Computed values

Within PET-OMat-S (machine-learned potential), Cr3FeCo4 intermetallic [Fmm2, orthorhombic] is found to have a shear modulus (VRH average) of 124.2 GPa, a Hill-averaged Young's modulus of 313.0 GPa, a highest Γ-point phonon frequency of the simulation cell of 316.5 cm-1, a mixing enthalpy with respect to Pmma CrCo and Pmma FeCo of -5.812 meV atom⁻¹, a Poisson's ratio (Hill) of 0.260 and a longitudinal sound speed in the polycrystalline material of 6.627 km/s.
Within DFT-LDA, the (110) surface plane of cesium thallium manganese chloride Cs2TlMnCl6 [Fm-3m, cubic] (14.9-Å-thick slab) is found to have an average DOS within approximately ±0.2 eV of the Fermi level of 0.194 states/eV per atom, an electron spin polarization in an energy window around E_F of 100 % and a largest local spin magnetic moment μ_spin of 4.128 μ_B.